Simulation summary

YLuNb2O8 (I-4) was studied in LAK (remark: doubtful: it includes the strain energy of another functional's geometry), where its mixing energy relative to YNbO4 and LuNbO4 in the I41/a structure equals 1.220 meV per atom.